DFT results

alpha-Al₂O₃ (space group R3̄c, No. 167), Cl at the O position adjacent to an O vacancy defect, charge +1, atom: Al with 3 O at 1.79 to 2.10 Å and 1 Cl at 2.19 Å, 1.4 Å from the defect
functional: HSE06 ΔSCF on r²SCAN geometries
remark: such values missed their lab check, which had only other elements
ΔE_B(Al 2p) relative to the perfect crystal: -0.10 eV

wurtzite AlN (space group P6₃mc, No. 186), C at the N position adjacent to O at the N position, charge 0, atom: Al with 1 C at 1.88 Å, 2 N at 1.88 Å and 1 O at 2.03 Å, 1.9 Å from the defect
functional: HSE06 ΔSCF on r²SCAN geometries
remark: such values missed their lab check, which had only other elements
ΔE_B(Al 2p) relative to the perfect crystal: -0.07 eV